| Crystal | Symmetry | Case | Theory | Average voltage vs. Li down to 0.05 V [V] | Li storage capacity down to 0.05 V [mAh/g] | Volume expansion on discharge to 0.05 V vs. Li metal [%] |
|---|---|---|---|---|---|---|
| tetragonal Li2MgF4 | P4122, tetragonal | metal: Li, role: anode | r²SCAN | 0.51 | 587 | 35 |
| UTiO4 | C2/c | - | r²SCAN | 0.38 | 587 | 75 |
| monoclinic Mn2Sc7S10 | C2/m, monoclinic | metal: Li, role: anode | r²SCAN | 0.40 | 719 | 89 |
| monoclinic Sc7U2S10 | Pm, monoclinic | metal: Li, role: anode | r²SCAN | 0.27 | 482 | 83 |